r²SCANh gives chalcopyrite cadmium silicon arsenide an optical permittivity ε_opt of 10.51, a lowest zone-center optical phonon frequency of 53 cm⁻¹ and a frequency of the highest optical mode at the Γ point (LO–TO splitting included) of 409 cm⁻¹. In the lab, it shows an electronic permittivity of 11.6 (in the basal plane).

Boltzmann equation in r²SCAN+rVV10 gives Mn3FeS6 (R-3) a coherence fraction κ_C/(κ_P + κ_C) at 300 K in vdW-corrected r2SCAN of 15.26 % and a mean phonon Γ/ω (r2SCAN+vdW, 300 K) of 4.4 %.

r²SCAN+rVV10 predicts that MoSeS (P-3m1) has a r2SCAN-BTE κ_l ∥ a at 300 K of 65.37 W/m-K, a b-axis κ_l at T = 300 K obtained by solving the BTE with the r²SCAN functional of 65.37 W/m-K, a c-axis κ_lat at 300 K from first-principles Boltzmann transport (r²SCAN) of 1.69 W/m-K, a MFP below which phonons contribute 50% of κ_lat at 300 K (r²SCAN, BTE) of 131.7 nm, an average lattice thermal conductivity κ_L at 300 K without isotope scattering (Boltzmann transport equation, r2SCAN) of 49.69 W/m-K and a 4ph scattering rate Γ_4ph normalised by the total rate for heat-carrying modes at 300 K (BTE with r2SCAN force constants) of 2.0 %.

r2SCAN gives a trigonal ordered Mg0.2Cd0.8Se(11-20) slab (P3m1) a surface energy σ of 0.36 J m-2.

r2SCAN predicts that tetragonal Cu3SbTe4 (I-42m) has an E_form of -0.09 eV/atom.

r2SCAN gives cubic Hf3AlN4 (Pm-3m) a shear modulus of elasticity of 141 GPa and a modulus of elasticity of 358 GPa.

phonons at Γ and the response to a field (r²SCAN) predicts that MgZn2Se3 (Cmc21) (temperature: 900, bands: hse06, carriers: electrons, doping: 19) has a static permittivity entered in the AMSET transport calculation of 8.4 and an effective polar-mode energy E_po of 33 meV.

r²SCAN+rVV10 predicts that monoclinic Cd3SbBr2Cl (Pm) has a density of 4.65 g/cc, a formation energy with respect to competing phases of 77 meV/atom and an atomization energy per atom of 2.28 eV/atom.